beta-yttrium pyrosilicate in C2/m by r²SCAN+D3(BJ)-ATM => calculated band gap 5.48 eV
AlMgY in Imma by DFT (PBEsol) => density of states within about 0.2 eV of the Fermi level 0.810 states/eV per atom, Drude plasma energy (mean over directions) 3.941 eV, resistivity times mean free path, ρλ (mean over directions) 14.19 10⁻¹⁶ Ω m²
ordered In$_{0.25}$Ga$_{0.75}$Sb in P$\bar{4}$3m by SG4 => formation energy -0.05 eV per atom
oxygen in P4$_{2}$/mnm by HSEsol => largest spin moment on one atom 0.828 μB